First-principles data

With collision-limit rate theory on ωB97M-V//ωB97X-D3(BJ), we obtain for the gas-phase protolysis HfH2I2 + H2 → HfH3I + HI (remark: this method missed its lab check on rates; no saddle was found, and the real rate may be far lower) a log10 of an upper bound on the rate constant in cm³ molecule⁻¹ s⁻¹ (100 °C, high-pressure limit) of -34.1, a log10 of an upper bound on the rate constant in cm³ molecule⁻¹ s⁻¹ (200 °C, high-pressure limit) of -28.6, a log10 of an upper bound on the rate constant in cm³ molecule⁻¹ s⁻¹ (300 °C, high-pressure limit) of -25.0 and a log10 of an upper bound on the rate constant in cm³ molecule⁻¹ s⁻¹ (400 °C, high-pressure limit) of -22.5.

Calculations on the gas-phase protolysis RhCl(CO)2 + HBr → RhBr(CO)2 + HCl with collision-limit rate theory on PW6B95-D3(BJ)//ωB97X-D3(BJ) (remark: the same calculation in ωB97M-V missed its lab check on rates; no saddle was found, and the real rate may be far lower) yield a log10 of an upper bound on the rate constant in cm³ molecule⁻¹ s⁻¹ (100 °C, high-pressure limit) of -9.5, a log10 of an upper bound on the rate constant in cm³ molecule⁻¹ s⁻¹ (200 °C, high-pressure limit) of -9.5, a log10 of an upper bound on the rate constant in cm³ molecule⁻¹ s⁻¹ (300 °C, high-pressure limit) of -9.4 and a log10 of an upper bound on the rate constant in cm³ molecule⁻¹ s⁻¹ (400 °C, high-pressure limit) of -9.4.

With collision-limit rate theory on ωB97M-V//ωB97X-D3(BJ), we obtain for the gas-phase proton-transfer reaction In(CH$_3$O)Cl$_2$ + CH$_3$OH → In(CH$_3$O)$_2$Cl + HCl (remark: this method missed its lab check on rates; no saddle was found, and the real rate may be far lower) a log10 of an upper bound on the rate constant in cm³ molecule⁻¹ s⁻¹ (100 °C, high-pressure limit) of -22.2, a log10 of an upper bound on the rate constant in cm³ molecule⁻¹ s⁻¹ (200 °C, high-pressure limit) of -19.7, a log10 of an upper bound on the rate constant in cm³ molecule⁻¹ s⁻¹ (300 °C, high-pressure limit) of -18.0 and a log10 of an upper bound on the rate constant in cm³ molecule⁻¹ s⁻¹ (400 °C, high-pressure limit) of -16.9.

Calculations on the gas-phase ligand exchange AlH2F + BH3 → AlH3 + BH2F with collision-limit rate theory on PW6B95-D3(BJ)//ωB97X-D3(BJ) (remark: not checked against measurements; no saddle was found, and the real rate may be far lower; the pair may be trapped as a complex) yield a log10 of an upper bound on the rate constant in cm³ molecule⁻¹ s⁻¹ (100 °C, high-pressure limit) of -14.1, a log10 of an upper bound on the rate constant in cm³ molecule⁻¹ s⁻¹ (200 °C, high-pressure limit) of -13.0, a log10 of an upper bound on the rate constant in cm³ molecule⁻¹ s⁻¹ (300 °C, high-pressure limit) of -12.3 and a log10 of an upper bound on the rate constant in cm³ molecule⁻¹ s⁻¹ (400 °C, high-pressure limit) of -11.8.

Calculations on the gas-phase ligand exchange HfHI3 + AlH3 → HfH2I2 + AlH2I with collision-limit rate theory on PW6B95-D3(BJ)//ωB97X-D3(BJ) (remark: not checked against measurements; no saddle was found, and the real rate may be far lower; the pair may be trapped as a complex) yield a log10 of an upper bound on the rate constant in cm³ molecule⁻¹ s⁻¹ (100 °C, high-pressure limit) of -15.2, a log10 of an upper bound on the rate constant in cm³ molecule⁻¹ s⁻¹ (200 °C, high-pressure limit) of -13.6, a log10 of an upper bound on the rate constant in cm³ molecule⁻¹ s⁻¹ (300 °C, high-pressure limit) of -12.5 and a log10 of an upper bound on the rate constant in cm³ molecule⁻¹ s⁻¹ (400 °C, high-pressure limit) of -11.7.

Calculations on the ligand redistribution CuI(g) + TiCl$_4$(g) → CuCl(g) + TiCl$_3$I(g) with collision-limit rate theory on CCSD(T)//ωB97X-D3(BJ) (remark: not checked against measurements; no saddle was found, and the real rate may be far lower; one step's saddle wasn't found in DFT) yield a log10 of an upper bound on the rate constant in cm³ molecule⁻¹ s⁻¹ (100 °C, high-pressure limit) of -15.6, a log10 of an upper bound on the rate constant in cm³ molecule⁻¹ s⁻¹ (200 °C, high-pressure limit) of -14.2, a log10 of an upper bound on the rate constant in cm³ molecule⁻¹ s⁻¹ (300 °C, high-pressure limit) of -13.3 and a log10 of an upper bound on the rate constant in cm³ molecule⁻¹ s⁻¹ (400 °C, high-pressure limit) of -12.6.

With collision-limit rate theory on r2SCAN-D4//ωB97X-D3(BJ), we obtain for the gas-phase ligand exchange Ga(CH3)3 + Al(N(CH3)2)3 → Ga(N(CH3)2)(CH3)2 + Al(N(CH3)2)2(CH3) (remark: not checked against measurements; no saddle was found, and the real rate may be far lower; the pair may be trapped as a complex) a log10 of an upper bound on the rate constant in cm³ molecule⁻¹ s⁻¹ (100 °C, high-pressure limit) of -10.4, a log10 of an upper bound on the rate constant in cm³ molecule⁻¹ s⁻¹ (200 °C, high-pressure limit) of -10.0, a log10 of an upper bound on the rate constant in cm³ molecule⁻¹ s⁻¹ (300 °C, high-pressure limit) of -9.9 and a log10 of an upper bound on the rate constant in cm³ molecule⁻¹ s⁻¹ (400 °C, high-pressure limit) of -9.7.

Calculations on the gas-phase ligand exchange MnCp2 + Al(CH3)3 → Mn(CH3)Cp + Al(CH3)2Cp with collision-limit rate theory on PW6B95-D3(BJ)//ωB97X-D3(BJ) (remark: not checked against measurements; no saddle was found, and the real rate may be far lower; a ground state's spin is unsure) yield a log10 of an upper bound on the rate constant in cm³ molecule⁻¹ s⁻¹ (100 °C, high-pressure limit) of -16.7, a log10 of an upper bound on the rate constant in cm³ molecule⁻¹ s⁻¹ (200 °C, high-pressure limit) of -15.1, a log10 of an upper bound on the rate constant in cm³ molecule⁻¹ s⁻¹ (300 °C, high-pressure limit) of -14.0 and a log10 of an upper bound on the rate constant in cm³ molecule⁻¹ s⁻¹ (400 °C, high-pressure limit) of -13.2.